Computed values

| compound | symmetry | functional | result |
|---|---|---|---|
| TaMoCo4 | F-43m | r2SCAN meta-GGA | saturation magnetic polarisation Js 1.17 T; degree of spin polarisation at the Fermi energy 9 % |
| CsLiPuS3 | P21/m | r²SCAN+rVV10 | saturation magnetic polarisation Js 0.28 T |
| TaRuP | P-62m | r2SCAN meta-GGA | saturation magnetic polarisation Js 0.077 T; degree of spin polarisation at the Fermi energy 3 % |
| Li2Ag3PuO6 | C2/m | r²SCAN+U | saturation magnetic polarisation Js 0.076 T |
| YbPt2B | P6222 | r2SCAN meta-GGA | saturation magnetic polarisation Js 0.028 T; degree of spin polarisation at the Fermi energy -26 % |
| ScMn2Pt9 | P4/mmm | r2SCAN meta-GGA | saturation magnetic polarisation Js 0.58 T; degree of spin polarisation at the Fermi energy 19 % |
| Fe2Pd3Au | P4/mmm | r2SCAN meta-GGA | saturation magnetic polarisation Js 0.97 T; degree of spin polarisation at the Fermi energy -65 % |
| double perovskite Ba2YbTaO6 | - | r2SCAN meta-GGA | saturation magnetic polarisation Js 0.079 T |
| Gd2Mn3Cu9P7 | P-6 | r2SCAN meta-GGA | saturation magnetic polarisation Js 0.36 T; degree of spin polarisation at the Fermi energy 12 % |
| C12H14CoN4O6 | P-1 | r²SCAN+rVV10 | saturation magnetic polarisation Js 0.10 T |
| FeTa3(PO4)6 | R3 | r²SCAN+U | saturation magnetic polarisation Js 0.12 T |
| V5Sb | Cmmm | r2SCAN meta-GGA | saturation magnetic polarisation Js 0.084 T; degree of spin polarisation at the Fermi energy 6 % |